We ran r2SCAN on the (001) surface of wittichenite BiCu₃S₃ and found that its surface energy is 0.39 J/m^2.
We ran LDA on the (101̄0) surface of Ge1 N2 Y3 (space group P6₃/mmc) and found that its surface energy is 1.31 J/m^2.
When the (10-17) surface of Ta2W5 (space group R-3m) is calculated with r2SCAN, the surface energy is 3.35 J/m^2.
When the (001) surface of Ga1 Ni6 Ta1 (space group P4/mmm) (NM calculation) is calculated with r2SCAN, the surface energy is 2.30 J/m^2.
When the (111̄) surface of As2 Ba2 Ge1 (space group P2₁/c) is calculated with r2SCAN+rVV10, the surface energy is 0.61 J/m^2.
When the (101̄) surface of Co1 Fe1 Si2 (space group P2₁) is calculated with r2SCAN, the surface energy is 2.19 J/m^2.
We ran r2SCAN on the (0001) surface of Ca5 O15 Ta4 (space group P3̄c1) and found that its surface energy is 0.84 J/m^2.
When the (130) surface of S2 Sc4 Si1 (space group Cmcm) is calculated with r2SCAN+rVV10, the surface energy is 1.12 J/m^2.
When the (310) surface of Au2 Bi4 K1 (space group P4₂/mnm) is calculated with r2SCAN+rVV10, the surface energy is 0.49 J/m^2.
When the (211) surface of Ba4 O12 Ti1 Zr3 (space group Im3̄m) is calculated with r2SCAN+rVV10, the surface energy is 1.54 J/m^2.
When the (221) surface of Ag3 Hf1 Na1 S4 (space group P4̄3m) is calculated with r2SCAN, the surface energy is 0.52 J/m^2.
We ran r2SCAN on the (0001) surface of Ba5(PO4)3Cl (space group P63/m) (remark: may be polar) and found that its surface energy is 1.02 J/m^2.
We ran PBEsol on the (110) surface of Heusler Ni₂HfAl (space group Fm3̄m) (NM calculation) and found that its surface energy is 1.96 J/m^2.
When the (101) surface of Fe11 Ir5 (space group P4/mmm) is calculated with r2SCAN, the surface energy is 2.51 J/m^2.
When the (106) surface of Al1 Cd1 Cu1 Te3 (space group I4̄2d) is calculated with r2SCAN+rVV10, the surface energy is 0.50 J/m^2.
We ran r2SCAN+rVV10 on the (112̄) surface of Ag2 Ge1 Hg1 S1 Te3 (space group Cm) and found that its surface energy is 0.39 J/m^2.